Calculated properties

r²SCAN run on ScBaLiAs2 [I-4m2] finished: mean atomic volume = 25.4 Å³ per atom
MACE-MPA-0 (machine-learned potential) run on SrHfCu4Al2 [P-6m2] finished: lowest q = 0 optical phonon frequency ν_opt (minus sign if imaginary) = 73.62 cm-1
GGA-PBEsol run on ordered Cd0.5Zn0.5Ga2O4 [R3m] finished: lowest q = 0 optical phonon frequency ν_opt (minus sign if imaginary) = 95.91 cm-1
GGA-PBEsol run on CsKNa2S2 [P4mm] finished: formation energy = -1.08 eV per atom
GGA-PBEsol run on Lu2SrS2H4 [I4/mmm], +1% [100] uniaxial strain, lateral dimensions fixed finished: strain energy Es = 0.714 meV atom⁻¹, uniaxial stress (+ tensile, − compressive) = 1.613 GPa
HSE run on ordered In0.25Al0.75Sb [R3m] finished: calculated Eg (direct) = 1.445 eV
r²SCAN run on PtRh [Pmmn] finished: mean density of states in a window of roughly ±0.2 eV centred on EF = 1.621 states/eV per atom, polarization-averaged intraband plasma energy = 7.340 eV, direction-averaged resistivity scaling figure of merit (ρ0λ) = 4.233 10⁻¹⁶ Ω m²
GGA-PBEsol run on ordered PbGe0.25Sn0.75 [Cmm2], +1.2% [001] uniaxial strain (remark: without LO-TO splitting) finished: ω_max(Γ) = 187 cm-1
r²SCAN run on MgHgTe2 [I-42d] (remark: doubtful) finished: static εr = 13.2
PET-OMat-S (machine-learned potential) run on BiHfAl [P4/nmm] finished: mean atomic volume = 23.5 Å³ per atom
TASK run on MnFr2I2Cl4 [I4/mmm], (001) biaxial strain, ε = +1% finished: net spin moment = 0.33 μB per atom
MACE-MPA-0 (machine-learned potential) run on Ti2PdAu3 [P4mm] finished: incompressibility = 169 GPa
HSE run on MnFe2Si [Fm-3m], +1.6% biaxial strain in the (110) plane, other dimensions held (remark: doubtful) finished: lowest q = 0 optical phonon frequency ν_opt (minus sign if imaginary) = -715.3 cm-1
GGA-PBEsol run on TiPbLa2O6 [R-3] finished: single-crystal elastic constant C13 = 43.40 GPa, single-crystal elastic constant C33 = 146.1 GPa, single-crystal elastic constant C44 = 32.22 GPa, polycrystalline Poisson's ratio ν (Hill average) = 0.322, longitudinal sound speed in the polycrystalline material = 4.742 km/s, polycrystalline shear wave velocity = 2.432 km/s
GGA-PBEsol run on ZrRuRhZn [Pmmm] finished: polycrystalline Poisson's ratio ν (Hill average) = 0.328, longitudinal sound speed in the polycrystalline material = 5.476 km/s, polycrystalline shear wave velocity = 2.773 km/s, θD from the mean sound velocity = 376.0 K
PET-MAD-S 1.6 (machine-learned potential) run on Cs2HgPo2 [C2/m] (remark: doubtful: it relaxed to a cell whose proportions differ from the given one's by over 8%) finished: mean atomic volume = 51.4 Å³ per atom
WC run on ordered Mg0.8Zn0.2O [Immm], at p = 8 GPa finished: mean atomic volume = 9.2 Å³ per atom
r²SCAN run on BaBO3 [P1], at 1.5 GPa (remark: without LO-TO splitting) finished: ω_max(Γ) = 1425 cm-1
HSE12s run on 2H-Au, +1% [11-20] uniaxial strain, lateral dimensions fixed (remark: doubtful: the k-mesh, or the interpolation on it, may be too coarse) finished: strain energy Es = 0.668 meV atom⁻¹, uniaxial stress (+ tensile, − compressive) = 1.552 GPa
MS0 run on PtHfSr [P4/nmm] finished: mean density of states in a window of roughly ±0.2 eV centred on EF = 0.779 states/eV per atom
HSE run on Cu2CdPbS2Te2 [Fmm2], at 2 GPa finished: mean density of states in a window of roughly ±0.2 eV centred on EF = 0.038 states/eV per atom
DFT-LDA run on TiCuGaAl [Pmmm] finished: mean atomic volume = 13.7 Å³ per atom
GGA-PBEsol run on AlAu2Ti [Fm-3m], lattice fixed to that of TiAu2In (remark: doubtful: the average over energy may be far from the value at the Fermi level itself, and can even change the other way) finished: mean density of states in a window of roughly ±0.2 eV centred on EF = 0.626 states/eV per atom
r2SCAN-L run on wurtzite BAs, at p = 12 GPa finished: calculated Eg (direct) = 2.639 eV; vs experiment: BAs (F-43m) at ambient pressure: smallest direct gap = 4.12 eV (298 K, ellipsometry)